## Ga4AlAs5 (Cm), (010) surface, 6.1 Å film
DFT (PBE) results
surface energy: 0.63 J m-2

## Mg5Se2Te3(100) surface (C2/m), 18.3 Å thick layer
rSCAN results
remark: doubtful: it includes the strain energy of another functional's geometry
surface energy: 0.36 J m-2

## α-Ti(0001) surface, 9.3 Å thick layer
MEAM (force field) results
surface energy: 2.03 J m-2
experiment: Ti (P63/mmc): mean surface energy = 1.7 J/m²

## CrSi2(110) surface (I4/mmm), 10.9 Å thick layer
SevenNet-0 (machine-learned potential) results
surface energy: 1.62 J m-2

## MgSiO3(001) surface (C2/m), 5.6 Å thick layer
DFT (PBE) results
surface energy: 1.17 J m-2

## vacancy-ordered double perovskite K2PtBr6(111) surface, 12.2 Å thick layer
r2SCAN meta-GGA results
surface energy: 0.08 J m-2

## Ag2GeS3(010) surface (Cmc21), 10.6 Å thick layer
DFT (PBE) results
surface energy: 0.20 J m-2

## SnGeO4(001) surface (P21/c), 10.2 Å thick layer
rigid-ion Morse (force field) results
surface energy: 1.95 J m-2